Simulation summary

## AlBa2Se4 [#11]
r2SCAN+rVV10 results
volume: 29.7 A^3/atom

## CrF3 [#62]
r2SCAN+U results
mean Bader basin volume V_Bader of Cr: 7.5 Å3
mean Bader basin volume V_Bader of F: 13.4 Å3

## C8H8Cl2N4Pd [#2]
r2SCAN+rVV10 results
energy spacing of the two uppermost valence bands: 0.05 eV

## F8Gd2Ra [#12]
DFT (r2SCAN) results
hole effective mass at 19° from the a axis: 2.5 mₑ
mh* (∥ b): 5.3 mₑ
effective mass of holes at 19° to the ab-plane normal: 12 mₑ

## CsBiCuBr6 [P1]
r2SCAN+rVV10 results
me* (26° from [01−1]): 3.0 mₑ
electron effective mass at 16° from the normal to the bc plane: 6.1 mₑ
me* (18° from [011]): 28 mₑ

## NiPdZn4 [#12]
DFT (r2SCAN) results
D(EF): 0.31 per eV per atom

## C11H17N3O3 [Pc]
r2SCAN+rVV10 results
electron effective mass m*: 7.70 mₑ

## I3K2Na [#71]
r2SCAN+rVV10 shifted to the HSE06 gap results
refractive index along the a axis at 589 nm: 1.80
index of refraction along b at a wavelength of 589 nm: 1.80
index of refraction for c-polarized light (589 nm): 1.81